- TaSn (space group P213), (001) surface, 10.8 Å film: DFT-r2SCAN surface energy 1.4 J/m²
- tetragonal TiAg4 (space group I4/m): SevenNet-l3i5 (machine-learned potential) elastic constant C44 44.08 GPa, Poisson's ratio (Hill average) 0.367, longitudinal speed of sound in a polycrystal 4.053 km/s, transverse speed of sound in a polycrystal 1.857 km/s, elastic Debye temperature 239.4 K
- tetragonal Rb2CdSnTe4 (space group I-42m), neutral cadmium vacancy, 32 atoms/cell: DFT-r2SCAN mean outward shift of the defect site's first shell of neighbours 0.159 Å, largest shift of a host atom 0.201 Å
- orthorhombic ordered Mg0.5Cd0.5S (space group Pna2_1), (010)-oriented surface, 4.1 Å thick layer: TPSS (remark: doubtful: it includes the strain energy of another functional's geometry) surface energy 0.4 J/m²
- hexagonal YRh2Zn3 (space group P6/mmm), neutral rhodium vacancy, 36-atom simulation cell, with respect to the elemental phases: DFT-r2SCAN formation energy 1.5 eV
- tetragonal Co8Ge (space group I4/mmm), neutral carbon at an interstitial site, 27 atoms/cell: DFT-r2SCAN density of states within about 0.4 eV of the Fermi level 0.864 states/eV per atom, spin polarisation near the Fermi level -64.16 %, net spin moment of the cell 39.05 μB, largest spin moment on one atom 1.920 μB
- Ta2Nb2CN (space group P3m1), (11-20) surface, 7.8 Å film: DFT-r2SCAN calculated band gap 0.0 eV
- tetragonal Ru2Ge3, substitutional zinc on the germanium site (5-fold site), 1 out of 24: DFT-r2SCAN substitution energy 1.4 eV
- trigonal CoAg2Cu3 (space group P-3m1): EAM (force field) lowest optical phonon at the zone centre (negative if imaginary) 42.81 cm⁻¹
- cubic MnCo2Ge (space group Fm-3m): WC density of states within about 0.4 eV of the Fermi level 0.395 states/eV per atom, spin polarisation near the Fermi level 67.20 %, largest spin moment on one atom 2.957 μB [experiment: ordered moment = 3.6 μB (L21, for Mn)]
- Ba2LaTaO6 (space group C2/m): r2SCAN+rVV10 calculated widest gap near the Fermi level 4.121 eV, calculated gap between filled and empty levels 4.121 eV
- monoclinic ordered Si0.25Ge0.75O2 (space group Cc): SevenNet-l3i5+D3(BJ) (machine-learned potential) volume 13 Å³ per atom